{"formula": "hydrogen interstitial (H_i) in the vicinity of the interface between HfO2/SiO2 and Si0.75Ge0.25(001) coherently strained to silicon", "case": "0.6 Å into the amorphous SiO2 from interface 4, the lower (001) face of Si0.75Ge0.25 against SiO2, bonded to 2 Si at charge +1, bonded to 1 Si at charge -1", "xc": "HSE06", "remark": "one site in one model; a lower state of another sort isn't counted; its depth differs with its charge; this method missed its lab check", "E(+1/0) − EV, with EV of Si0.75Ge0.25 [eV]": 0.08, "Ec − E(+1/0), Si0.75Ge0.25 [eV]": 0.84, "+1/0 CTL referenced to the VBM of amorphous HfO2 [eV]": 3.58, "EC − Et (+1/0, a-HfO2) [eV]": 1.97, "+1/0 CTL referenced to the VBM of amorphous SiO2 [eV]": 4.16, "EC − Et (+1/0, a-SiO2) [eV]": 3.31}
{"formula": "SiO2 on pseudomorphic Si0.75Ge0.25(110) with the in-plane lattice constant of Si", "case": "Si dangling bond (backed by three Si, a centre of the Pb family) with N in place of the Si near the interface, depth in Si0.75Ge0.25 = 0.8 Å, relative to interface 2", "xc": "r2SCAN", "remark": "one site in one model; one charge is only metastable; the same calculation in HSE06 missed its lab check", "E(0/-2) − EV, with EV of Si0.75Ge0.25 [eV]": 1.47}